First-principles data

MgSeO4 (Cmcm) by optB86b-vdW => magnetic moment per atom 0.0 μB per atom
K$_{2}$WO$_{4}$ (#12) by DFT-r2SCAN => magnetic moment per atom 0.0 μB per atom
AgIn$_{2}$AsS$_{2}$ (#9) by r2SCAN+rVV10 => magnetic moment per atom 0.0 μB per atom
SiNCl (#29) by DFT-r2SCAN => magnetic moment per atom 0.0 μB per atom
monoclinic Lu$_{4}$Al$_{2}$O$_{9}$ by PBE0 => magnetic moment per atom 0.0 μB per atom
Ni$_{8}$ZnSi$_{2}$ (#12) by DFT-r2SCAN => magnetic moment per atom 0.0 μB per atom
GaSi$_{3}$C$_{3}$N (#6) by DFT-r2SCAN => magnetic moment per atom 0.0 μB per atom
Hf$_{2}$Nb$_{2}$C$_{3}$ (#166) by DFT-r2SCAN => magnetic moment per atom 0.0 μB per atom
Ca$_{2}$Pt$_{3}$Sn$_{5}$ (#62) by DFT-r2SCAN => magnetic moment per atom 0.0 μB per atom
Pr$_{3}$UN$_{4}$ (#13) by r2SCAN+rVV10 (remark: 4f moments left out) => magnetic moment per atom 0.0 μB per atom
AlSiTe (#166) by r2SCAN+rVV10 => magnetic moment per atom 0.0 μB per atom
KIrS$_{2}$ (#166) by DFT-r2SCAN => magnetic moment per atom 0.0 μB per atom
Fe$_{2}$Al (#12) by DFT-r2SCAN => magnetic moment per atom 1.7 μB per atom
tetrarooseveltite (BiAsO$_{4}$) by PBE0 => magnetic moment per atom 0.0 μB per atom
ScSbO$_{4}$ (#14) by DFT-HSE06 => magnetic moment per atom 0.0 μB per atom
La$_{6}$ZnSb$_{15}$ (#44) by r2SCAN+rVV10 => magnetic moment per atom 0.0 μB per atom
TlMgF3 (Pm-3m) by DFT-HSE06 => magnetic moment per atom 0.0 μB per atom
La2ZnO4 (Pnma) by HSEsol => magnetic moment per atom 0.0 μB per atom
Pt$_{31}$ZrS$_{32}$ (#44) by DFT-r2SCAN => magnetic moment per atom 0.0 μB per atom
Tb$_{18}$DyOs$_{35}$Si$_{36}$ (#5) by DFT-r2SCAN (remark: 4f moments left out) => magnetic moment per atom 0.0 μB per atom
La$_{11}$Rh$_{4}$In$_{9}$ (#65) by r2SCAN+rVV10 => magnetic moment per atom 0.0 μB per atom
ZnAlAsSe (#160) by DFT-HSE06 => magnetic moment per atom 0.0 μB per atom
Ti3P-type Nb3Si (P42/n) by r2SCAN+rVV10 => magnetic moment per atom 0.0 μB per atom
CuMg$_{7}$(O$_{2}$)$_{8}$ (#2) by DFT-r2SCAN (remark: the magnetic order is undecided) => magnetic moment per atom 0.0 μB per atom